crystal; space group; theory; energy of formation [eV/atom]
tetragonal KNb4O5F; P4/mmm; WC; -2.40